First-principles data

DFT-PBE run on SnPb3C2Ge2 (space group Pmm2) finished: ΔE_f = 0.90 eV/atom
r²SCAN+D3(BJ) run on ordered SnS0.75Te1.25 (space group Pm) finished: ΔE_f = -0.25 eV/atom
MACE-MPA-0+D3(BJ) (machine-learned potential) run on BaAl2TiO6 (space group P4/mmm) finished: ΔE_f = -2.76 eV/atom
BLYP run on SrBi2TiO6 (space group R32) finished: ΔE_f = -2.03 eV/atom
rVV10 run on MgGe3Zn2O6 (space group P3m1) finished: ΔE_f = -1.42 eV/atom
r²SCAN+rVV10 run on Sn4Si4C5Ge3 (space group P3m1) (remark: doubtful: it includes the strain energy of another functional's geometry) finished: ΔE_f = 0.48 eV/atom
DFT-PBEsol run on TiV2Si6 (space group C222) finished: ΔE_f = -0.62 eV/atom
PET-OMAD-S (machine-learned potential) run on ZrTiSiGe (space group Pm) finished: ΔE_f = -0.84 eV/atom
PBEsol+D3 run on Ga2Al3P3As2 (space group R3m) (remark: doubtful: it includes the strain energy of another functional's geometry) finished: ΔE_f = -0.45 eV/atom
DFT-PBEsol run on Fe3Sn (space group Fm-3m) finished: ΔE_f = 0.04 eV/atom
PET-MAD-S 1.6 (machine-learned potential) run on Ag2CuSn (space group Pmm2) finished: ΔE_f = 0.09 eV/atom
DFT-PBEsol run on Nb5P6 (space group P63/mcm) finished: ΔE_f = -0.74 eV/atom
rev-vdW-DF2 run on CuAu-ordered copper indium ditelluride finished: ΔE_f = -0.19 eV/atom [expt.: CuInTe2 (I-42d): formation enthalpy = -107.1 kJ/mol]
DFT-PBEsol run on SnZnGe2N4 (space group Cm) (remark: doubtful) finished: ΔE_f = 0.04 eV/atom
PBE+D3 run on ordered HgSe0.25Te0.75 (space group P-43m) finished: ΔE_f = -0.19 eV/atom
DFT-PBEsol run on MgLu2Al (space group Fm-3m) finished: ΔE_f = -0.24 eV/atom
DFT-PBEsol run on In3AlN3As (space group P3m1) finished: ΔE_f = -0.11 eV/atom
PW91 run on Sr2HfTiO6 (space group I4/m) finished: ΔE_f = -3.40 eV/atom
rev-vdW-DF2 run on Pb2OSe (space group P-4m2) finished: ΔE_f = -0.44 eV/atom
PET-MAD-S 1.6 (machine-learned potential) run on Zr4Nb3N7 (space group C2/m) finished: ΔE_f = -1.61 eV/atom
DFT (LDA) run on RuPtGa2 (space group P4/mmm) finished: ΔE_f = -0.50 eV/atom
DFT-r2SCAN run on ordered GaSb0.25As0.75 (space group P3m1) finished: ΔE_f = -0.36 eV/atom
TPSS run on ZrCoH2 (space group Cmmm) (remark: doubtful: it includes the strain energy of another functional's geometry) finished: ΔE_f = -0.29 eV/atom
WC run on CoPdNi2Si8 (space group Cm) (remark: doubtful: it includes the strain energy of another functional's geometry) finished: ΔE_f = -0.42 eV/atom
PBE+D2 run on ordered Ge1.5Si1.5N4 (space group R-3m) (remark: doubtful: it includes the strain energy of another functional's geometry) finished: ΔE_f = -0.51 eV/atom
MACE-MPA-0+D3(BJ) (machine-learned potential) run on PbSiCl6 (space group P312) finished: ΔE_f = -1.24 eV/atom
vdW-DF-cx run on BaTi2HfO6 (space group R32) (remark: doubtful: it includes the strain energy of another functional's geometry) finished: ΔE_f = -3.17 eV/atom
DFT-PBEsol run on Mo2Co (space group Fm-3m) finished: ΔE_f = 0.68 eV/atom
SevenNet-l3i5 (machine-learned potential) run on potassium trichlorocuprate(II) (space group Pm-3m) finished: ΔE_f = -1.13 eV/atom [expt.: KCuCl3 (P21/c): formation enthalpy = -667 kJ/mol, or -1.38 eV/atom (single crystal, 298.15 K)]
MACE-MPA-0+D3(BJ) (machine-learned potential) run on BiAlO3 (space group R3m) finished: ΔE_f = -2.33 eV/atom
rev-vdW-DF2 run on Ta2Si4C5Ge (space group P3m1) finished: ΔE_f = -0.01 eV/atom
PBE+D3(BJ) run on Sc2Sb2SeTe5 (space group Cm) finished: ΔE_f = -0.61 eV/atom